First-principles data

CCSD(T)//ωB97X-D3(BJ) run on protonolysis reaction InCl3(g) + PH3(g) → In(PH2)Cl2(g) + HCl(g) (remark: the same calculation in ωB97M-V missed its lab check on activation energies; its basis overbinds saddles with such heavy atoms, so the barrier is probably too low) finished: activation enthalpy at 298 K relative to the separated reactants on the singlet surface = 57.3 kJ mol⁻¹
DD-PBE0 on HSE06 geometries run on beta-Ga2O3 (C2/m, #12), complex of Ga-site Mg and Ga-site Mg (Mg_{Ga}–Mg_{Ga}), charge 0, spin 1, on the Ga site with 4 O at a mean 1.84 Å and the Ga site with 6 O at a mean 2.00 Å, about C1 symmetry, nucleus: Ga with 4 O at 1.81 to 1.90 Å, 4.82 Å from the atom with the most spin finished: e²qQ/h for ⁶⁹Ga = 29.9 MHz, Voronoi spin population of the atom = -0.006 electrons
rev-vdW-DF2 run on NH2 adlayer on the Al-terminated NiAl(100) surface, cell cross-section 1.0 nm^2 (remark: not checked against measurements; at best metastable in rev-vdW-DF2; a forced packing, past saturation) finished: average formation energy per adsorbate with respect to NH3 and H2 gases, 14.1 adsorbates/nm² = -0.66 eV
RPBE run on Ti/Os(0001) (single adatom) (remark: the same calculation in r2SCAN+rVV10 missed its lab check on barriers) finished: minimum activation energy for surface diffusion by hopping = 0.396 eV
rev-vdW-DF2 run on CH2CH2OH adsorbed on Mo(110) with a precoverage of 2.9 (CH3)3CN nm⁻², cell cross-section 1.75 nm^2 finished: smallest bond length between C of the adsorbate and Mo of the surface = 2.28 Å, smallest bond length between H of the adsorbate and Mo of the surface = 2.06 Å, smallest bond length between O of the adsorbate and Mo of the surface = 2.31 Å, d_max(C-H) within the adsorbate = 1.13 Å, C–C bond length in the adsorbate = 1.50 Å, intramolecular C–O bond length of the adsorbed species = 1.49 Å
RPBE-D3(0) on r2SCAN+rVV10 geometries run on one N atom on free-standing h-BN monolayer with a V2 divacancy (remark: r2SCAN+rVV10 missed the one such barrier measured; bonds of the sheet break open; the top is no saddle, but the path's highest minimum; changing places with one of the sheet's atoms may be far easier; partly strain, at r2SCAN+rVV10's lattice constant) finished: E(TS) − E(sheet) − E(free atom) for passage through the sheet = -5.95 eV, energy relative to ½ N2 at the transition state for passing through = -0.92 eV, ETS for crossing the sheet vs an adatom on the pristine sheet = -5.54 eV
HSE06 run on orthorhombic HfO2 (Pca2_1, #29), complex of a vacant O site and Hf-site Si (Va_{O}–Si_{Hf}), charge -3, spin 1/2, on the O site with 3 Hf at a mean 2.10 Å, about C1 symmetry, nucleus: O with 3 Hf at 2.04 to 2.10 Å, 2.89 Å from the atom with the most spin (remark: the electron may be partly the host's own) finished: isotropic ¹⁷O HFCC = -7.05 MHz, ¹⁷O anisotropic HFCC A_aniso (A∥ = A_iso + 2A_aniso) = -3.85 MHz, ¹⁷O quadrupole coupling constant = 1.94 MHz, nuclear quadrupole coupling asymmetry η = 0.39, Voronoi spin population of the atom = 0.037 electrons, local s-channel spin population (PAW-sphere projection) = 0.001 electrons
r2SCAN run on HfZrO4 (Cmmm, #65), N interstitial (N_{i}) (remark: this charge state isn't settled) finished: nitrogen Bader net charge at a total defect charge of -5 = -1.65 e
PBEsol run on Pb/Pd(111) (single adatom) (remark: the same calculation in r2SCAN+rVV10 missed its lab check on barriers) finished: minimum activation energy for surface diffusion by hopping = 0.111 eV
r2SCAN run on a-In–Ga–Zn–O with cation ratio In:Ga:Zn = 2:1:1, O atom (bonded to 1 In, 2 Ga and 1 Zn; 2.91 Å from the defect) at interstitial H (charge -1; as H on metal; nearest metals In at 1.8 Å, In at 1.9 Å, Zn at 2.7 Å, Zn at 3.0 Å and In at 3.2 Å) (remark: not checked against measurements; a learned potential made the glass; usually not the lowest form at this charge; without the cell's charged background, about 0.2 eV higher per unit of positive charge; with the core hole its sign may differ) finished: O 1s XPS binding energy shift (initial-state approximation) referenced to the mean of all O sites in the defect-free film = 0.15 eV, O 1s binding energy shift in the initial-state approximation, relative to the same atom without the defect = 0.09 eV
r2SCAN ΔSCF on r2SCAN+rVV10 geometries run on bare In0.5Ga0.5As (110) substrate, surface Ga atom (bonded to 2 As, and to 2 F of the adsorbate; 0.2 Å below the adsorbate-free surface's top heavy atom) beside reacted ClF3 (split into Cl (on As and In), F (on Ga), F (on In) and F (on Ga and In)), coverage = 0.69/nm2 (remark: its lab check passed, but had no case like this; the alloy is an ordered stand-in; other products may be lower) finished: Ga 2p3/2 core-level shift with respect to the substrate line = 0.05 eV, initial-state part of BE(Ga 2p3/2) − BE(substrate Ga 2p3/2) = -0.82 eV, Ga 2p3/2 final-state shift vs. the substrate line = 0.87 eV
PBEsol run on tetragonal (P42/nmc) Hf0.5Zr0.5O2:Ta,N with Ta at a cation-site fraction of 12.5% and N at an anion-site fraction of 6.25%, fully relaxed, single Hf14Zr14Ta4O60N4 SQS (remark: the same calculation in r2SCAN+rVV10 missed its lab check; the tetragonal cell is distorted, and is tetragonal only on average) finished: mean static relative permittivity at constant strain = 51.2, minimum principal value of the static relative permittivity tensor at fixed strain = 21.9, intermediate principal component of the static permittivity tensor (clamped) = 54.1, greatest principal value of the static relative permittivity tensor at zero strain change = 77.7
r2SCAN run on tetragonal Ru2Al3 (I4/mmm, #139), Os2Al3 prototype, [110] tensile loading, all other stresses zero (remark: past the first instability in r2SCAN) finished: d_min(Ru–Al) at peak stress (neighbor pairs of the unstrained lattice) = 2.45 Å, longest Ru-Al distance at maximum stress among pairs that are neighbours in the undeformed lattice = 3.10 Å, minimum Al–Al distance at maximum stress among atoms that are neighbors in the unstrained crystal = 2.55 Å, maximum Al-Al distance at maximum stress among pairs that are neighbors at zero strain = 3.44 Å, minimum Ru–Ru distance at maximum stress among atoms that are neighbors in the unstrained crystal = 2.97 Å, maximum Ru-Ru distance at maximum stress among pairs that are neighbors at zero strain = 2.97 Å
r2SCAN run on amorphous In-Ga-Zn oxide (In:Ga:Zn = 2:1:3), O atom (bonded to 2 In and 1 Zn; 3.45 Å from the defect) at interstitial H (charge +1; as a hydroxyl; nearest metals In at 2.6 Å, Ga at 2.6 Å, In at 2.7 Å, In at 3.1 Å and In at 3.2 Å) (remark: such values missed their lab check; a learned potential made the glass; includes a lasting rearrangement of the glass) finished: ¹⁷O quadrupole coupling constant (C_Q) = 5.61 MHz, asymmetry parameter of the nuclear quadrupole interaction = 0.28
r2SCAN run on hydrogen-doped α-Ga2O3 (R-3c), 2.08% O-site substitution, 1.3×10²¹ cm⁻³, neutral dopants in a periodic supercell, undoped r2SCAN lattice parameters, without SOC (remark: not checked against measurements) finished: theoretical undoped band-gap energy Eg0 = 3.513 eV
HSE06 on r2SCAN+rVV10 geometries run on van der Waals bilayer of monolayer H-WTe2 on polar monolayer Ga2S3 in the α-In2Se3 structure, 1×1 on 1×1 cells, the polar layer strained to fit, the polar layer's dipole away from H-WTe2, which lies on its sixfold side (remark: not checked against measurements) finished: VBM at K relative to the vacuum level above = -5.011 eV, fraction of the VBM probability density in layer 1 from the bottom = 1 %, fraction of the VBM probability density in layer 2 from the bottom = 99 %, E_CBM at M w.r.t. the vacuum above the top surface = -4.594 eV, wavefunction weight on layer 1 from the bottom at the conduction band edge Ec = 97 %, wavefunction weight on layer 2 from the bottom at the conduction band edge Ec = 3 %
r2SCAN+rVV10 run on 5-atom aluminum nucleus on the surface of monolayer MoTe2, unreacted with the surface (remark: this method missed its lab check) finished: energy change on going from the flat-lying to the heaped or upright form = -0.08 eV
harmonic transition-state theory on rev-vdW-DF2 run on the reaction IrF* → Ir* + F* on Si-terminated IrSi(011) (axes b < a < c) precovered with 5.1 F per nm², 1.57 nm² cell (remark: this method missed its lab check on clean surfaces' barriers; the surface itself rearranges) finished: 200 °C forward rate constant, log10(k/s⁻¹) = 6.8, 300 °C forward rate constant, log10(k/s⁻¹) = 7.7, 400 °C forward rate constant, log10(k/s⁻¹) = 8.4
r2SCAN run on amorphous InGaZnO4 (cooled at 3 K/ps), O atom (bonded to 1 In, 1 Ga and 1 Zn; 3.80 Å from the defect) at interstitial H (charge +1; as a hydroxyl; nearest metals Ga at 2.2 Å, Zn at 2.4 Å, Zn at 2.4 Å, Zn at 2.5 Å and In at 2.7 Å) (remark: such values missed their lab check; a learned potential made the glass; the sign means little, as η is near 1) finished: ¹⁷O quadrupole coupling constant (C_Q) = -3.06 MHz, asymmetry parameter of the nuclear quadrupole interaction = 0.90
DD-PBE0 on HSE06 geometries run on periclase (MgO), complex of Mg-site Na and O-site N (Na_{Mg}–N_{O}), charge +1, spin 1/2, about Cs symmetry, nucleus: Mg with 6 O at 2.04 to 2.26 Å, 3.01 Å from the atom with the most spin, mean of 2 alike (remark: this charge is never the stable one; the isotropic part lacks core polarization) finished: A_iso(²⁵Mg) = -1.62 MHz, anisotropic ²⁵Mg hyperfine coupling constant b (A∥ = a + 2b) = -0.31 MHz
PBEsol + harmonic transition-state theory on rescaled r2SCAN geometries and vibrations run on orthorhombic Ni2Si (Pnma, #62), Ar interstitial migration, Ar on the Si site with that Si atom displaced, slowest direction, along [001] (remark: not checked against measurements; the whole cell distorts with the interstitial, so it may depend much on the cell's size; the small cell strains the interstitial, raising its energy; the small cell strains the saddle, raising its energy; one hop wasn't confirmed by a DFT saddle, so a barrier may be higher; a lower path may have been missed; most of the impurity would be trapped at vacancies, so a measured diffusivity would be lower; reaching this path from the most stable site may cost more) finished: log₁₀[D(100 °C)/(m² s⁻¹)] = -19.9, log₁₀[D(400 °C)/(m² s⁻¹)] = -14.1, log₁₀[D(800 °C)/(m² s⁻¹)] = -11.4, apparent activation energy of the diffusion coefficient at 400 °C = 0.95 eV, base-10 logarithm of the Arrhenius prefactor for diffusion in m²/s at 400 °C = -6.9
ωB97M-V//r2SCAN+rVV10 run on otherwise H-covered GaN(0001), strained by −1.5% in its plane, reaction NH3(g) + CH3* → NH2* + CH4(g) (exchange with a surface group; the molecule's H atom bonds to the surface group's C atom, and the rest of the molecule stays on the surface) at a surface Ga atom, H on three top atoms in four, a neighbouring Ga bears H, 1.02 nm² cell (remark: not checked against measurements; includes a rearrangement after desorption) finished: energy needed to release the adsorbed product into the gas phase = -0.10 eV
r2SCAN run on amorphous In-Zn oxide (In:Zn = 1:1), In atom (bonded to 6 O at 2.07 to 2.62 Å), defect-free, quenched sample 7 (remark: such values missed their lab check, which had only other elements; a learned potential made the glass) finished: ¹¹⁵In nuclear quadrupole coupling constant (C_Q) = 281 MHz, asymmetry parameter of the nuclear quadrupole interaction = 0.36
HSE06 on r2SCAN geometries run on a-In–Ga–Zn–O with cation ratio In:Ga:Zn = 1:3:2, 36 Ga atoms, melt-quench model no. 8, without defects (remark: such values missed their lab check; a learned potential made the glass) finished: mean absolute ⁷¹Ga NQCC (C_Q) over all Ga nuclei = 16.8 MHz, mean absolute value of C_Q (eQV_zz/h) for ⁷¹Ga in the 29 GaO4 units = 17.6 MHz, mean absolute value of C_Q (eQV_zz/h) for ⁷¹Ga in the 7 GaO5 units = 13.2 MHz
r2SCAN ΔSCF run on hexagonal La2O3, complex of La-site Y and La-site Ge (Y_{La}–Ge_{La}), charge -3, atom: O with 4 La at 2.37 to 3.26 Å and 1 Y at 2.38 Å, 2.4 Å from the defect (remark: such values missed their lab check) finished: O 1s binding energy shift with respect to the corresponding site in the pristine bulk = -0.50 eV, O 1s binding energy minus its site-averaged value in the defect-free lattice = -0.77 eV, O 1s BE shift due to initial-state effects, relative to the same lattice site in the pristine bulk = -0.61 eV, screening contribution to the O 1s binding-energy shift with respect to the corresponding site in the pristine crystal = 0.11 eV
rev-vdW-DF2 run on reaction Cu(P(CH3)3)* → Cu* + P(CH3)3* on Al/Cu-terminated η2-CuAl(001) (axes b < c < a) (remark: this method puts whole depositions too far uphill) finished: reaction energy E_rxn, non-interacting separate adsorbates = 0.34 eV
ωB97M-V/SMD//B3LYP-D4 run on second transition state in the aqueous cleavage of the Si-O bond of Si(OH)3-OB(OH)3⁻ (a cluster model of borosilicate glass) by water (helped by NH3), 3 further explicit waters, etchant at 1 mol/L, associative path; at this point: H transfer finished: Wiberg index of the scissile Si–O bond to the leaving group = 0.49, charge of the central Si in Knizia's intrinsic atomic orbital scheme = 1.85 e, q_IAO(leaving O) = -0.80 e
r2SCAN on r2SCAN+rVV10 geometries run on OH/H-terminated Ge(100)-(2×1) (one of each per dimer, all OH on the same side of the dimer row), surface Ge atom (bonded to 3 Ge, and to O of the adsorbate; 1.6 Å below the adsorbate-free surface's top heavy atom) beside reacted hexafluoroacetylacetone (enol) (turned into C5H3F6O3 (with OH from the slab, on Ge)), coverage = 0.78/nm2 (remark: other products may be lower) finished: ground-state Bader charge of Ge = 0.60 e, Bader charge on core-ionised Ge, counting the hole's positive charge = 0.38 e
r2SCAN+rVV10 on rev-vdW-DF2 geometries run on uncoated ZrN(100) substrate, ordered monolayer of the carboxylic acid C13H26O2 (R-COOH → RCOO* + ½ H2, R = dodecyl), 3.82 molecules/nm², 2 per cell (remark: not checked against measurements) finished: grafting energy per molecule from the vapour onto the ungrafted surface (favourable when negative) = -4.11 eV, substrate workfunction (WF) before SAM deposition = 2.29 eV
r2SCAN+rVV10 run on short-circuited Ag(111)/wurtzite Ga0.67Sc0.33N(0001)/Ag(111) capacitor, tFE = 8 cation layers, ordered alloy (minority-cation zigzag chains), Ag (fcc) strained to the FE, abrupt interfaces, single domain (remark: not checked against measurements) finished: normalized out-of-plane polarization P/P_bulk in the middle of the film = 97 %
DD-PBE0 run on one Cl atom replacing one O atom in amorphous In-Zn oxide (In:Zn atomic ratio 1:2), per-site values, averaged (remark: a learned potential made the glass; not checked against measurements; the sites that gave a value needn't be typical) finished: ΔE_rxn of O vacancy filling (½Cl2 reference, charge +2 → +1, EF = EC, negative when favored) = -2.31 eV
rev-vdW-DF2 run on trigonal ZrS2 (P-3m1, #164), 1T polytype, shearing of (0001) planes in the [-1100] direction, other stresses allowed to relax (remark: the indices depend on the axes' setting, which may be turned 180° about c from the usual one) finished: shear stress (true) at 1.4% applied shear strain = 0.15 GPa, shear stress (true) at 3.5% applied shear strain = 0.39 GPa, shear stress (true) at 7% applied shear strain = 0.72 GPa, shear stress (true) at 10.5% applied shear strain = 0.89 GPa, shear stress (true) at 12.2% applied shear strain = 0.90 GPa, shear stress (true) at 14% applied shear strain = 0.89 GPa